* AuGa2 (Fm-3m, cubic): r²SCAN energy difference (rutile type minus reference structure) 171 meV atom⁻¹